Rh(111) with adsorbed CH2NH2 was studied in r2SCAN+rVV10//rev-vdW-DF2 (remark: the same calculation in rev-vdW-DF2 missed its lab check; the slab's lower magnetic state isn't used), where its E_form (ref. CH4(g), NH3(g), H2(g)) equals 0.10 eV.
A Ga atom (bonded to 5 O; 3.44 Å from the defect) at an O vacancy (charge +2; the missing O was bonded to 1 In, 1 Ga and 2 Zn; nearest metals Zn at 2.0 Å, Ga at 2.1 Å, Zn at 2.1 Å, In at 2.9 Å and Zn at 3.1 Å) in underdense amorphous InGaZnO4 of density 4.75 g/cm³ was studied in LAK on r2SCAN geometries (remark: such values missed their lab check; a learned potential made the glass), where its C_Q(⁷¹Ga) equals 18.0 MHz.
Within rev-vdW-DF2//r2SCAN+rVV10, the ligand transfer F* + Si(CH3)3(NMe2) → NMe2* + SiF(CH3)3, which hands NMe2 to a top Si atom (originally bonded to 3 O and 1 F) on α-cristobalite SiO2(101) with 4.9 F per nm² (1.63 nm² cell) (remark: not checked against measurements) is found to have a reactant adsorption energy before reaction (negative means binding) of -0.45 eV, a ΔE_rxn (separated reactants → separated products) of -0.41 eV, an energy of the adsorbed product state with respect to the separated reactants of -0.75 eV and an energy of the desorbed gaseous product relative to its adsorbed state of 0.34 eV.
F on O's site next to interstitial F in monoclinic HfO2 (space group P21/c) (charge 0, on the O site with 3 Hf at 2.04 to 2.14 Å) was studied in DFT (r2SCAN) (remark: such values missed their lab check), where its initial-state O 1s core-level binding energy shift relative to the pristine crystal for an atom 3.2 Å from the defect center equals -0.09 eV, its initial-state O 1s core-level binding energy shift relative to the pristine crystal for an atom 3.3 Å from the defect center equals -0.10 eV, its initial-state O 1s core-level binding energy shift relative to the pristine crystal for an atom 3.5 Å from the defect center equals -0.13 eV, its initial-state O 1s core-level binding energy shift relative to the pristine crystal for an atom 3.6 Å from the defect center equals 0.04 eV and its initial-state O 1s core-level binding energy shift relative to the pristine crystal for an atom 4.5 Å from the defect center equals 0.19 eV.
Within ωB97M-V//ωB97X-D3(BJ), gaseous SiH3(NEt2) (name: (diethylamino)silane) (remark: not checked against measurements) is found to have a vertical ionization energy of 8.32 eV and an adiabatic ionization potential of 7.85 eV.
Within DFT (LDA), zinc blende GaN with compensating vacancies on 4.17% of the cation sites and compensating vacancies on 4.17% of the N sites (stress-free, Ga46N46 cell) (remark: the same calculation in HSE06 missed its lab check) is found to have a calculated band-gap energy (counting any defect levels) of 0.27 eV.
An O atom (bonded to 2 Ga and 1 Zn; 3.27 Å from the defect) at an O vacancy holding two H (charge 0; as two H on metals; the missing O was bonded to 2 Ga and 1 Zn; nearest metals Ga at 1.8 Å, Zn at 1.9 Å, Ga at 2.2 Å, Zn at 3.2 Å and Ga at 3.2 Å) in amorphous gallium-zinc oxide (1:1 Ga:Zn) was studied in DFT (r2SCAN) (remark: not checked against measurements; a learned potential made the glass; with the core hole its sign may differ), where its initial-state O 1s core-level shift (CLS) from the mean O binding energy in the defect-free film equals 0.15 eV and its O 1s BE shift (initial state only, same atom, defective minus pristine) equals 0.00 eV.
the gas-phase reaction AlMe2(OAc) → AlMe2 + OAc was studied in PBE0-D3(BJ) (remark: not checked against measurements), where its bond dissociation enthalpy (BDE) at 298 K equals 557.0 kJ/mol and its entropy of reaction, ΔS_rxn (T = 298 K, P = 1 bar) equals 190 J/(mol K).
Within hybrid DFT (HSE06), an O vacancy holding one H (charge 0; as H on metal; the missing O was bonded to 3 Ga; nearest metals Ga at 1.8 Å, Ga at 2.0 Å, Ga at 2.2 Å, Ga at 3.2 Å and Ga at 3.3 Å) in Ga2O3 (amorphous) (remark: not checked against measurements; a learned potential made the glass) is found to have an energy of charge state q minus the mean energy of states q−1 and q+1 (q is never stable when positive) of 0.56 eV.
the gas-phase dissociative ionization e⁻ + Ta(vinyl)Cl4 → Ta(vinyl)Cl3 + Cl⁺ + 2 e⁻ was studied in ωB97M-V//ωB97X-D3(BJ) (remark: not checked against measurements), where its thermochemical threshold at 0 K equals 16.67 eV.
Sb substituting for one Si atom at a depth of 3.1 Å in Si-terminated PtSi(011) (axes b < a < c) was studied in rev-vdW-DF2 (remark: this method missed its lab check on pure metals), where its ΔE for host + SbH3(g) → host with Sb in place of one Si + 3/2 H2(g) + Si(s) equals 0.09 eV and its E_seg (vs. equivalent site 5.1 Å deep, negative when this site is preferred) equals 0.01 eV.
gaseous Ge(OH)3 (name: trihydroxogermanium) was studied in binary-encounter-Bethe (BEB) theory on Hartree-Fock orbitals with an ωB97M-V threshold (remark: not checked against measurements), where its total ionization cross section at an incident electron energy of 10 eV equals 0.0863 Å², its total ionization cross section at an incident electron energy of 12 eV equals 0.251 Å², its total ionization cross section at an incident electron energy of 15 eV equals 0.615 Å², its total ionization cross section at an incident electron energy of 20 eV equals 2.05 Å², its total ionization cross section at an incident electron energy of 30 eV equals 4.59 Å² and its total ionization cross section at an incident electron energy of 50 eV equals 6.98 Å².
An O atom (bonded to 2 In and 1 Ga; 1.73 Å from the defect) at interstitial H (charge +1; as a hydroxyl; nearest metals Zn at 2.5 Å, In at 2.5 Å, In at 2.6 Å, Ga at 2.7 Å and In at 3.1 Å) in amorphous multicomponent oxide with In, Ga and Zn cations in a mole ratio of 2:1:1 was studied in LAK on r2SCAN geometries (remark: such values missed their lab check; a learned potential made the glass), where its nuclear quadrupole coupling constant C_Q of ¹⁷O equals 4.13 MHz.
Al_{C} in diamond (carbon) (charge 0, spin 1/2, about C3v symmetry, nucleus: C with 3 C at 1.50 to 1.52 Å and 1 Al at 1.77 Å, 2.92 Å from the atom with the most spin, mean of 3 alike) was studied in r2SCAN on HSE06 geometries, where its spin density integrated over the atom's Voronoi cell equals 0.029 electrons.
the reaction Ni(EtCp)2(g) + 3 AlH3(N(CH3)3)(g) → NiAl3(s) + 2 cyclo[C(CHCH3)CHCHCHCH](g) + 3 N(CH3)3(g) + 11/2 H2(g) was studied in optB88-vdW//rev-vdW-DF2 (remark: this method missed its lab check, putting depositions too far uphill), where its ΔE_rxn (electronic) equals 0.33 eV, its reaction Gibbs energy at 200 °C with all gaseous species at partial pressures of 1 bar equals -4.03 eV, its reaction Gibbs energy at 300 °C with all gaseous species at partial pressures of 1 bar equals -4.84 eV and its reaction Gibbs energy at 400 °C with all gaseous species at partial pressures of 1 bar equals -5.66 eV.
Within r2SCAN+rVV10, (2,4-dimethylpentadienyl)(ethylcyclopentadienyl)ruthenium adsorbed on bare RuO2(110) (coverage 0.85 per nm², intact) (remark: the slab's magnetism is unchecked; the slab's magnetism is probably much exaggerated) is found to have a net charge of the adsorbed species by Bader partitioning of 0.46 e, an adsorption-induced work function change of -2.12 eV and an absolute Hirshfeld spin moment of the adsorbate of 0.01 μ_B.
Within DD-PBE0 on HSE06 geometries, v_{C} in 4H-carborundum (4H polytype, charge -1, spin 1/2, on the quasi-cubic site of C, about Cs symmetry, nucleus: Si with 3 C at 1.95 to 2.07 Å and 1 Si at 2.55 Å, 2.77 Å from the atom with the most spin) is found to have a spin density integrated over the atom's Voronoi cell of 0.108 electrons.
cyclo-C(CCH2)CHCHCHCH_ads at the Al/Ir-terminated IrAl(110) surface was studied in optB88-vdW//rev-vdW-DF2 (remark: the same calculation in rev-vdW-DF2 missed its lab check), where its surface binding energy of the adsorbate, Eb (negative if bound) equals -2.74 eV and its ΔEf [CH4(g)/H2(g) reference] equals 7.35 eV.
a shorted capacitor of polar (Pca21) Hf0.5Zr0.5O2 (001) between W(110) electrodes (8 cation planes thick, ordered alloy, bcc W strained to fit the film, abrupt single-domain model, polarization counted from cubic fluorite, with 1/2 O removed and 1/2 F added for each outermost cation at its top interface) was studied in RPBE on r2SCAN+rVV10 geometries (remark: not checked against measurements), where its shift in the average of the top and bottom electron barriers on switching the polarization from down to up equals 0.06 eV and its energy difference between the two polarisation directions (upward minus downward) equals -0.05 J/m2.
the gas-phase dissociative ionization e⁻ + ReO2(OMe) → ReO(OMe)⁺ + O + 2 e⁻ was studied in ωB97M-V//ωB97X-D3(BJ) (remark: not checked against measurements), where its thermochemical threshold at 0 K equals 14.96 eV.
Within DFT (r2SCAN), F at the coincidence interface of Rh(111) with Ti(0001) (one solute atom per 1.00 nm², matched at 16:13 surface cells, rotated by 13.9°, Ti strained by 1.6% and 1.6%) (remark: this method missed its lab check; an idealized interface, with no sites tried inside the Ti; a lower structure may exist; the conductor would break within itself first) is found to have a solute-induced change in the work of separation per solute atom in the Rice-Wang model, solute on the Rh side after fracture (negative = embrittling) of 0.76 eV and a ΔW_sep (solute on the Rh fracture surface) of 0.12 J/m2.
Within PBEsol + Boltzmann transport, Cl/W(100) (bcc) with one Cl adatom per cell (161 Å² surface cell) (remark: the same calculation in r2SCAN missed its lab check; the bare face reconstructs in this cell) is found to have a surface diffuseness 1 − p (0 = fully specular) of 0.569, a (ρ − ρ_bulk)·d per surface of a thick film of 9.85 μΩ cm nm, a diffuse surface scattering cross section per defect of 14.6 Å² and a Δ(ρt) relative to the clean surface, per defect per nm² of 2.52 μΩ cm nm.
the gas-phase dissociative ionization e⁻ + SrCp → Sr + Cp⁺ + 2 e⁻ was studied in ωB97M-V//ωB97X-D3(BJ) (remark: not checked against measurements), where its thermochemical threshold at 0 K equals 11.18 eV.
Within ωB97X-D3(BJ), gaseous Sn(NEtMe)3⁻ (singlet, anion of: tris(ethylmethylamido)tin) is found to have a centre-to-ligand Sn–N distance of 2.127 Å, a smallest ∠(N–Sn–N) of 91 deg and a θ_max(N–Sn–N) of 102 deg.
Within r2SCAN-D4//ωB97X-D3(BJ), the Cu(OH) + F⁺ + 2e⁻ channel in the electron ionization of gas-phase CuF(OH) (remark: not checked against measurements; the double hybrid and the other functionals disagree) is found to have a thermochemical threshold at 0 K of 21.88 eV.
Within HSE06 + transition-state theory with r2SCAN prefactors, H interstitial in amorphous In-Ga-Zn-O (In:Ga:Zn = 2:2:1) (remark: a learned potential made the glass; the activation energy is too high, to judge by measurements) is found to have an inter-sample standard deviation of the diffusivity activation energy, charge state +1, between 100 and 400 °C of 0.08 eV.
the reaction BHN(C(CH3)(NCH(CH3)2))(CH(CH3)2)* → BN(C(CH3)(NCH(CH3)2))(CH(CH3)2)* + H* on Cu(111) was studied in optB88-vdW//rev-vdW-DF2 (remark: the same calculation in rev-vdW-DF2 missed its lab check), where its forward barrier Ea,fwd, referenced to the adsorbed reactant equals 0.38 eV.
Within r2SCAN-D4//ωB97X-D3(BJ), the gas-phase ion-pair formation e⁻ + IrCp(CO)(PF3) → IrCp(CO)⁺ + PF3⁻ + e⁻ (remark: not checked against measurements) is found to have a thermochemical threshold at 0 K of 10.25 eV.
Ru_{Ti} in rocksalt titanium monocarbide (space group Fm-3m, cubic) was studied in DFT-PBEsol (remark: not checked against measurements), where its ΔEf at a hydrostatic volume change ΔV/V0 = -1.5% equals -32 meV, its ΔEf at a hydrostatic volume change ΔV/V0 = +1.5% equals 33 meV, its change in defect formation energy at -2% biaxial strain in the (001) plane equals -83 meV, its change in defect formation energy at +2% biaxial strain in the (001) plane equals 56 meV, its change in defect formation energy at -1% strain under uniaxial stress along [100] equals -16 meV and its change in defect formation energy at +1% strain under uniaxial stress along [100] equals 11 meV.
Within HSE06 on r2SCAN geometries, an O vacancy (charge +1; the missing O was bonded to 2 Ga and 1 Zn; nearest metals Ga at 1.9 Å, Zn at 2.0 Å, Ga at 2.2 Å, Ga at 3.7 Å and Zn at 3.9 Å) in amorphous multicomponent oxide with In, Ga and Zn cations in a mole ratio of 1:3:2 (remark: not checked against measurements; a learned potential made the glass; this form is never the stable one in HSE06) is found to have a standard deviation σ of the entire In, Ga and H hyperfine pattern in ESR of 35.7 mT, a standard deviation σ of the entire In, Ga and H hyperfine pattern in ESR after removing the nucleus with the largest contribution of 5.6 mT and a fractional spin participation ratio in a supercell of approximately 170 atoms of 0.051.
Within r2SCAN with HSE06 band edges, B_{N} in aluminium nitride (remark: an unsure finite-size correction; the host's gap may be too narrow) is found to have a (4+/3+) CTL above the VBM of 1.17 eV and a (4+/3+) CTL below the CBM of 4.43 eV.
a near-interface O vacancy with 2 incorporated F atoms in an amorphous Al2O3/bixbyite In2O3(001) stack (2.4 Å into the bixbyite In2O3 from interface 1) was studied in hybrid DFT (HSE06) (remark: one site in one model; not checked against measurements), where its −ΔE for the capture of 2 free F atoms, with q = 0 before and after capture equals 9.13 eV, its binding energy (positive if bound) relative to 2 free F atoms (Fermi level at the VBM of bixbyite In2O3) equals 3.58 eV, its binding energy (positive if bound) relative to 2 free F atoms (Fermi level at mid-gap of bixbyite In2O3) equals 6.19 eV and its binding energy (positive if bound) relative to 2 free F atoms (Fermi level at the CBM of bixbyite In2O3) equals 8.79 eV.